CeNi2 in Fd-3m; r²SCAN; E_f -0.31 eV atom⁻¹
NaCaRh2In2 in P2_1/m, #11; r²SCAN; E_f -0.39 eV atom⁻¹
Cs2CuVTe4 in Fddd, #70; GGA-PBE; E_f -0.64 eV atom⁻¹
CeNiPd8 in P4/m, #83; r²SCAN; E_f -0.34 eV atom⁻¹
LaPS in Pnma, #62; GGA-PBE; E_f -1.58 eV atom⁻¹
TlCa2BiO6 in P21/c; r²SCAN; E_f -1.89 eV atom⁻¹
PtZrS2 in P3m1, #156; r²SCAN; E_f -1.10 eV atom⁻¹
MnO2 in I4/m, #87; r²SCAN+U; E_f -1.83 eV atom⁻¹ [experimental value: MnO2 (amorphous): formation enthalpy -502.5 kJ/mol]
Cs2MnFeCl6 in P-3m1, #164; r²SCAN+U+rVV10; E_f -1.86 eV atom⁻¹
Rb2O2 in P6_3/mmc, #194; r²SCAN; E_f -1.06 eV atom⁻¹ [experimental value: Rb2O2 (Immm): formation enthalpy -472 kJ/mol (298 K)]
Tb2Mg7Ru in P4/mmm, #123; GGA-PBEsol; E_f -0.10 eV atom⁻¹
Pb3O2(TeO3) in Cmc2_1, #36; GGA-PBE; E_f -1.06 eV atom⁻¹
AgCd in R3; r²SCAN; E_f -0.05 eV atom⁻¹ [experimental value: AgCd (Pm-3m): formation enthalpy -10.9 kJ/mol (298 K)]
CsAu3Se2 in P-3m1, #164; GGA-PBE; E_f -0.49 eV atom⁻¹
BaSr2(PO4)2 in R-3m, #166; r²SCAN+rVV10; E_f -3.21 eV atom⁻¹
CrAs2O7 in P21/c; r²SCAN+U; E_f -1.48 eV atom⁻¹
tetragonal CrB in I4_1/amd, #141; r²SCAN; E_f -0.42 eV atom⁻¹ [experimental value: CrB (orthorhombic, Cmcm): formation enthalpy -75.4 kJ/mol]
SrPb4S5 in R-3m, #166; r²SCAN+rVV10; E_f -1.03 eV atom⁻¹
η-AlF3, non-spin-polarized; r²SCAN; E_f -3.85 eV atom⁻¹ [experimental value: AlF3 (R-3c): formation enthalpy -1488 kJ/mol (298 K)]
CaCdBi2 in I4/mmm, #139; r²SCAN; E_f -0.50 eV atom⁻¹
LiMgF3 in R3c; PBE0; E_f -3.44 eV atom⁻¹
LiSrBi in Pnma, #62; HSE; E_f -0.97 eV atom⁻¹
UAsSe in P4/nmm, #129; r²SCAN+rVV10; E_f -1.32 eV atom⁻¹
Li3Ga3Se4S2 in C2; GGA-PBE; E_f -0.95 eV atom⁻¹